crystal	space group	method	remark	result
Mn2AlSi	I4mm	RPA@r2SCAN	-	formation energy -0.22 eV atom⁻¹
ordered SnSe0.2Te0.8	C2/m	r2SCAN meta-GGA	doubtful: the gap is so narrow that the bands may be crossed or inverted	calculated energy gap 0.03 eV